With HSE06 hybrid DFT, we obtain for In<sub>Si</sub>-O<sub>i</sub> in Si-I (charge 0, spin 1/2, about Cs symmetry, nucleus: Si with 4 Si at 2.35 to 2.36 Å, 7.47 Å from the atom with the most spin) a net spin on the atom (in its Voronoi cell) of 0.031 electrons, a net s spin on the atom (in its PAW sphere) of 0.003 electrons, a net p spin on the atom (in its PAW sphere) of 0.010 electrons and a net d spin on the atom (in its PAW sphere) of 0.001 electrons.